compound & symmetry & case & theory & theoretical VBM–CBM gap [eV] \\
\hline
SrCaPd$_{6}$Ga & Cm & - & HISS & 0.00 \\
ScAu$_{5}$ & C2/m & (010) slab, 8.1 Å film & HSE06 & 0.00 \\
ZrIrP & Pnma & (100) slab, 16.2 Å film & GAM & 0.00 \\
Zn2InPN4 & Pmn21 & - & HSE06 & 2.87 \\